First-principles data

Pt diffusion along the Σ11 (113)[1-10] symmetric tilt grain boundary in fcc Ir by DFT-r2SCAN (remark: this method missed its lab check) → energy of substitutional Pt above the most favourable Pt configuration there 0.00 eV, excess energy of the Pt_Ir–V_Ir defect complex over the most favorable Pt state there 1.27 eV